DFT results

Co₃Ag₂ [No. 156] was studied in SOGGA (remark: doubtful: it includes the strain energy of another functional's geometry), where its formation enthalpy equals 0.3 eV per atom. potassium astatide [No. 225] was studied in TM, where its formation enthalpy equals -1.5 eV per atom. Within MACE-MPA-0 (machine-learned potential), BaAgCrTe₃ [No. 11] is found to have a formation enthalpy of -0.7 eV per atom. Within OFR2, Li₂Ba₂ThS₅ [No. 12] (remark: doubtful: it includes the strain energy of another functional's geometry) is found to have a formation enthalpy of -2.0 eV per atom. H4Hg2N2BrCl [Pmm2] was studied in DFT-LDA (remark: doubtful: it includes the strain energy of another functional's geometry), where its formation enthalpy equals -0.5 eV per atom. Ag7Cu2 [C2/m] was studied in r2SCAN+SOC (remark: doubtful: it includes the strain energy of another functional's geometry), where its formation enthalpy equals 0.0 eV per atom. Within DFT (PBEsol), HgS [P42/mnm] is found to have a formation enthalpy of -0.2 eV per atom. Experiment gives HgS (cinnabar (red), P3121) a formation enthalpy of -13.9 kcal/mol, or -0.3014 eV/atom. Zr₅Te₆ [No. 164] was studied in HSE06 hybrid DFT (remark: doubtful: it includes the strain energy of another functional's geometry), where its formation enthalpy equals -1.1 eV per atom. Within HSE06 hybrid DFT, ordered Al₀.₂₅In₀.₇₅P [No. 64] (remark: doubtful: it includes the strain energy of another functional's geometry) is found to have a formation enthalpy of 0.0 eV per atom. Ba₃RuPd₄Au₄ [No. 3] was studied in r2SCAN meta-GGA, where its formation enthalpy equals -0.4 eV per atom. Within SOGGA, Cd₄SnS₅ [No. 139] (remark: doubtful: it includes the strain energy of another functional's geometry) is found to have a formation enthalpy of -0.5 eV per atom. niobium diboride [No. 194] was studied in DFT-LDA (remark: doubtful: it includes the strain energy of another functional's geometry), where its formation enthalpy equals -0.7 eV per atom. Measurements on NbB2 (P6/mmm) find a formation enthalpy of -59 kcal/mol (298 K). Au₃Cu₂Zn₃ [No. 189] was studied in HSE06 hybrid DFT (remark: doubtful: it includes the strain energy of another functional's geometry), where its formation enthalpy equals -0.2 eV per atom. ordered SnCd₀.₇₅Hg₀.₂₅Se₂ [No. 160] was studied in DFT-LDA (remark: doubtful: it includes the strain energy of another functional's geometry), where its formation enthalpy equals -0.2 eV per atom. Ni4SnSiO8 [F-43m] was studied in r2SCAN meta-GGA, where its formation enthalpy equals -1.7 eV per atom. Within PET-OMAD-S (machine-learned potential), AlGaTeSe₄ [No. 82] is found to have a formation enthalpy of -0.5 eV per atom.